{"formula": "Si", "case": "substitutional Fe atom (Fe_Si), charge +1, spin 3/2, about Cs symmetry, nucleus: Si with 4 Si at 2.36 to 2.37 Å, 5.98 Å from the atom with the most spin, mean of 2 alike", "xc": "DD-PBE0 on HSE06 geometries", "remark": "not fully relaxed; may be spin-contaminated; not a gapped ground state in this method; sensitive to the k-mesh; the isotropic part lacks core polarization", "isotropic ²⁹Si hyperfine coupling a [MHz]": 1.30, "axial ²⁹Si hyperfine coupling b (A∥ = a + 2b) [MHz]": 0.65}